GGA-PBEsol predicts that Zr7AlN2 [No. 225] has a ν_VRH of 0.307, a polycrystalline longitudinal elastic wave velocity v_l of 6.066 km s⁻¹, a transverse elastic wave velocity in the polycrystal of 3.202 km s⁻¹ and an elastic-constant Debye temperature T_D of 407.1 K.
r²SCAN gives Nb6FePd [No. 200] a ν_VRH of 0.319, a polycrystalline longitudinal elastic wave velocity v_l of 5.936 km s⁻¹, a transverse elastic wave velocity in the polycrystal of 3.062 km s⁻¹ and an elastic-constant Debye temperature T_D of 399.2 K.
GGA-PBEsol gives Li3AsSe4 [No. 215] a ν_VRH of 0.353, a polycrystalline longitudinal elastic wave velocity v_l of 3.273 km s⁻¹, a transverse elastic wave velocity in the polycrystal of 1.562 km s⁻¹ and an elastic-constant Debye temperature T_D of 181.9 K.
r²SCAN predicts that RbFeF6 [No. 166] (fixed RbRuF6 cell) (remark: doubtful: two programs disagree under PBEsol) has a ν_VRH of 0.287, a polycrystalline longitudinal elastic wave velocity v_l of 2.514 km s⁻¹, a transverse elastic wave velocity in the polycrystal of 1.374 km s⁻¹ and an elastic-constant Debye temperature T_D of 181.0 K.
HSE12+SOC gives MgY [No. 221] (fixed MgLa cell) (remark: doubtful) a ν_VRH of 0.166.
PET-MAD-S 1.6+D3(BJ) (machine-learned potential) predicts that Rn [No. 225] (input structure in space group R-3m) has a ν_VRH of 0.378.
GGA-PBEsol gives V7Ir [No. 229] a ν_VRH of 0.387, a polycrystalline longitudinal elastic wave velocity v_l of 5.881 km s⁻¹, a transverse elastic wave velocity in the polycrystal of 2.523 km s⁻¹ and an elastic-constant Debye temperature T_D of 361.4 K.
GGA-PBEsol predicts that MgMn3Te4 [No. 215] (remark: not the ground state) has a ν_VRH of 0.385, a polycrystalline longitudinal elastic wave velocity v_l of 3.486 km s⁻¹, a transverse elastic wave velocity in the polycrystal of 1.508 km s⁻¹ and an elastic-constant Debye temperature T_D of 160.9 K.
optB86b-vdW gives ScIr2Al [No. 225] (fixed ScIr2Cd cell) a ν_VRH of 0.248, a polycrystalline longitudinal elastic wave velocity v_l of 4.440 km s⁻¹, a transverse elastic wave velocity in the polycrystal of 2.570 km s⁻¹ and an elastic-constant Debye temperature T_D of 333.1 K.
When MgF2 (P42/mnm) is measured, the Poisson's ratio is 0.27 (polycrystal, hot pressed). r²SCAN gives fluorite-type MgF2 [No. 225] a ν_VRH of 0.346.
In the lab, CsCl (CsCl structure, Pm-3m) shows a longitudinal speed of sound of 2.839 km/s (polycrystal, derived from elastic constants and density, VRH average) and a Debye temperature of 159 K (298 K, from elastic constants, from room-temperature elastic constants). In the lab, CsCl (CsCl type, Pm-3m) shows a transverse speed of sound of 1.586 km/s (298 K, Hill average from single-crystal constants, ultrasonic pulse). In the lab, CsCl (Pm-3m) shows a Poisson's ratio of 0.27. WC gives rock-salt CsCl a ν_VRH of 0.297, a polycrystalline longitudinal elastic wave velocity v_l of 2.582 km s⁻¹, a transverse elastic wave velocity in the polycrystal of 1.387 km s⁻¹ and an elastic-constant Debye temperature T_D of 133.5 K.
GGA-PBEsol predicts that TlInF6 [No. 148] (fixed BiInF6 cell) (remark: doubtful: two programs disagree under PBEsol) has a ν_VRH of 0.013 and a polycrystalline longitudinal elastic wave velocity v_l of 2.616 km s⁻¹.
r²SCAN predicts that BaSrHgSn [No. 216] has a ν_VRH of 0.221, a polycrystalline longitudinal elastic wave velocity v_l of 3.028 km s⁻¹, a transverse elastic wave velocity in the polycrystal of 1.812 km s⁻¹ and an elastic-constant Debye temperature T_D of 182.2 K.
r²SCAN gives CaBi2O4 [No. 227] a ν_VRH of 0.363, a polycrystalline longitudinal elastic wave velocity v_l of 4.597 km s⁻¹, a transverse elastic wave velocity in the polycrystal of 2.134 km s⁻¹ and an elastic-constant Debye temperature T_D of 275.3 K.
vdW-DF gives NbPt2 [No. 227] a ν_VRH of 0.304, a polycrystalline longitudinal elastic wave velocity v_l of 4.742 km s⁻¹, a transverse elastic wave velocity in the polycrystal of 2.515 km s⁻¹ and an elastic-constant Debye temperature T_D of 322.8 K.
WC predicts that cubic perovskite BaMoO3 has a ν_VRH of 0.281, a polycrystalline longitudinal elastic wave velocity v_l of 6.813 km s⁻¹, a transverse elastic wave velocity in the polycrystal of 3.760 km s⁻¹ and an elastic-constant Debye temperature T_D of 530.2 K.
In experiments on S (amorphous, glassy) at ambient pressure, the Poisson's ratio is 0.379 (273 K). In experiments on S (orthorhombic, Fddd) at ambient pressure, the Debye temperature is 165 K (0 to 10 K, calorimetric). r²SCAN gives S [No. 221] (at 1.5 GPa) a ν_VRH of 0.416, a polycrystalline longitudinal elastic wave velocity v_l of 6.141 km s⁻¹, a transverse elastic wave velocity in the polycrystal of 2.330 km s⁻¹ and an elastic-constant Debye temperature T_D of 308.1 K.
GGA-PBEsol gives Rh7Ag [Fm-3m] a ν_VRH of 0.289, a polycrystalline longitudinal elastic wave velocity v_l of 5.955 km s⁻¹, a transverse elastic wave velocity in the polycrystal of 3.244 km s⁻¹ and an elastic-constant Debye temperature T_D of 448.6 K.
GGA-PBEsol gives C15 ScNi2 a ν_VRH of 0.305, a polycrystalline longitudinal elastic wave velocity v_l of 6.108 km s⁻¹, a transverse elastic wave velocity in the polycrystal of 3.235 km s⁻¹ and an elastic-constant Debye temperature T_D of 455.8 K.
optPBE-vdW gives La3RuSn [No. 221] a ν_VRH of 0.291, a polycrystalline longitudinal elastic wave velocity v_l of 3.648 km s⁻¹, a transverse elastic wave velocity in the polycrystal of 1.982 km s⁻¹ and an elastic-constant Debye temperature T_D of 205.7 K.
WC gives La6C2SnSb [No. 225] a ν_VRH of 0.242, a polycrystalline longitudinal elastic wave velocity v_l of 4.369 km s⁻¹, a transverse elastic wave velocity in the polycrystal of 2.550 km s⁻¹ and an elastic-constant Debye temperature T_D of 279.0 K.
As measured, CaSiO3 (wollastonite, P-1) has a longitudinal speed of sound of 7.48 km/s, a transverse speed of sound of 4.26 km/s and a Debye temperature of 594 K (from elastic constants). GAM gives cubic CaSiO3 perovskite [Pm-3m] a ν_VRH of 0.231, a polycrystalline longitudinal elastic wave velocity v_l of 9.740 km s⁻¹, a transverse elastic wave velocity in the polycrystal of 5.764 km s⁻¹ and an elastic-constant Debye temperature T_D of 900.7 K.
r²SCAN predicts that ZrRuCoAl [F-43m] has a ν_VRH of 0.266, a polycrystalline longitudinal elastic wave velocity v_l of 6.506 km s⁻¹, a transverse elastic wave velocity in the polycrystal of 3.674 km s⁻¹ and an elastic-constant Debye temperature T_D of 498.5 K.
r²SCAN predicts that Ni6BBi2 [No. 225] has a ν_VRH of 0.414, a polycrystalline longitudinal elastic wave velocity v_l of 4.073 km s⁻¹, a transverse elastic wave velocity in the polycrystal of 1.558 km s⁻¹ and an elastic-constant Debye temperature T_D of 223.7 K.